First-principles data

gas-phase ion-pair formation e⁻ + CF2CFCF2 → CF2=C=CF2⁺ + F⁻ + e⁻, parent molecule: pentafluoroallyl radical; CCSD(T)//ωB97X-D3(BJ) (remark: not checked against measurements); thermochemical threshold at 0 K 9.50 eV
gas-phase dissociative ionization e⁻ + tBuI → tBu + I⁺ + 2 e⁻, parent molecule: tert-butyl iodide; CCSD(T)//ωB97X-D3(BJ); thermochemical threshold at 0 K 12.55 eV
the gas-phase dissociative electron attachment e⁻ + Ta(SH)4 → Ta(SH)3⁻ (rearranged) + SH; CCSD(T)//ωB97X-D3(BJ) (remark: not checked against measurements); thermochemical threshold at 0 K 0.23 eV
gas-phase dissociative electron attachment e⁻ + Mo(NtBu)2(NMe2) → Mo(NtBu)(NMe2)⁻ + NtBu; ωB97M-V//ωB97X-D3(BJ) (remark: not checked against measurements); thermochemical threshold at 0 K 3.83 eV